First-principles data

formula	space group	theory	density [g/cm^3]	formation energy with respect to competing phases [meV per atom]	atomization energy per atom [eV/atom]	density of states at the Fermi energy [per eV per atom]
PdTi8Ge4Te8	R-3m	DFT (r2SCAN)	6.34	75	4.28	0.43
Na3PtAg2Sn3	Pnma	DFT (r2SCAN)	6.70	29	2.98	0.32